Simulation summary

At the SevenNet-l3i5 (machine-learned potential) level, Ti substituting for Sc in ScTaO4 (space group C2/c) (1 in 4) shows a substitution energy of 2.24 eV.
According to MACE-MPA-0 (machine-learned potential), P(Se) in a sheet of NbSSe (1 in every 12 substituted) has a substitution energy of 1.53 eV.
According to r2SCAN, P substituting for Si (site 3 of 9) in GeSi9 (space group Cm) (1 in 27) has a substitution energy of 0.48 eV.
According to PBEsol, Se substituting for Br in RbSn2AsBr2 (space group P-6m2) (1 in 8) (remark: doubtful) has a substitution energy of 1.01 eV.
According to r2SCAN, Cl(Te) in hexagonal zinc telluride (space group P63mc) (1 in every 18 substituted) (remark: doubtful: it includes the strain energy of another functional's geometry) has a substitution energy of 0.95 eV.
According to WC, Ga substituting for Si in SiGe (space group R-3m) (1 in 14) (remark: doubtful: it includes the strain energy of another functional's geometry) has a substitution energy of 0.44 eV.
At the AM05 level, Y substituting for Ba in cubic BaF2 (space group Fm-3m) (1 in 8) (remark: doubtful: it includes the strain energy of another functional's geometry) shows a substitution energy of 2.22 eV.
According to PBE, Al(Pt) in rhombohedral MgPtO2 (space group R-3m) (1 in every 7 substituted) has a substitution energy of -3.94 eV.
According to LDA, O(N) (site 1 of 8) in monoclinic GeSi5N8 (space group Pm) (1 in every 24 substituted) has a substitution energy of 0.82 eV.
At the SevenNet-0 (machine-learned potential) level, F substituting for O (site 3 of 4) in Mg3ZnO4 (space group Pmm2) (1 in 16) shows a substitution energy of 0.34 eV.
According to PBEsol, Pt(Ti) in cubic LiSrTiH6 (space group F-43m) (1 in every 4 substituted) has a substitution energy of -2.69 eV.
At the r2SCAN level, Hg substituting for Na in NaIO2F2 (space group Cmcm) (1 in 4) (remark: doubtful) shows a substitution energy of 4.88 eV.
According to PET-OMAD-S (machine-learned potential), Cd(Li) in cubic ScLiSn (space group F-43m) (1 in every 8 substituted) has a substitution energy of 0.25 eV.
At the PBE level, Al(Co) in PdCoO2 delafossite (1 in every 7 substituted) shows a substitution energy of -4.61 eV.
At the PET-MAD-S 1.6 (machine-learned potential) level, W(Hf) in hexagonal Ta2Hf2CN3 (space group P-6m2) (1 in every 8 substituted) shows a substitution energy of 3.38 eV.
According to MACE-MPA-0 (machine-learned potential), Hf(Ta) in tetragonal TaNbCo6 (space group P4/mmm) (1 in every 4 substituted) has a substitution energy of 0.05 eV.